Q: What does r2SCAN + T-matrix and Boltzmann transport give for interstitial Au in wurtzite AlN in P63mc (charge +1, no free-carrier scattering, 1e20 defects/cm³) (remark: this method missed its lab check on dopants that give free carriers; the defect's scattering is probably a little low; rough, as an atom is too loosely held to be harmonic)?
A: The 300 K lattice thermal conductivity k⊥c is 84.0 W/(m·K) and the lattice thermal conductivity along the c axis at 300 K is 88.8 W/(m·K).

Task: estimate the r2SCAN ΔSCF on r2SCAN+rVV10 geometries result for a C atom (in a molecule with no bond to the surface; bonded to 3 H and N; one of 8 alike) of intact adsorbed Zr(NMe2)4 on SiO2 (amorphous, Si-CH3 coverage 4.1 nm⁻²) (0.69 nm⁻² coverage) (remark: not checked against measurements; one small patch, and a learned potential made the glass).
Answer: C 1s core-level binding-energy shift relative to C bonded to 3 H and N in gaseous Zr(NMe2)4, averaged over 8 such atoms -0.72 eV, initial-state part of the C 1s shift (relative to C bonded to 3 H and N in gaseous Zr(NMe2)4, a mean over 8 such atoms) -0.20 eV and screening part of the C 1s XPS binding-energy shift relative to C bonded to 3 H and one N in gas-phase TDMAZ, averaged over 8 such atoms -0.52 eV

Q: What does PBEsol on rescaled r2SCAN geometries give for an extra B atom in amorphous TaN (mean over cells, without zero-point energy) (remark: not checked against measurements; the glass itself settled at a site, which makes this unsure; a most stable site has a host atom moved to another place, and a lower one may have been missed; for H in metallic glasses such barriers are mostly above the measured ones; a learned potential made the glass)?
A: The activation energy for diffusion Qd is 3.13 eV.

Task: estimate the r²SCAN result for an extra Mn atom in porous organosilicate glass (SiCOH) with two methyl groups to three Si (charge +1, mean over cells) (remark: the glass is a bond-switching model).
Answer: Bader charge on the manganese (Mn) atom at the migration transition state 0.89 e, total spin moment at the transition state (TS) of the hop 6 μ_B, NN distance of Mn (migration transition state, TS) 2.26 Å and E_strain of the glass (transition state of migration) 0.68 eV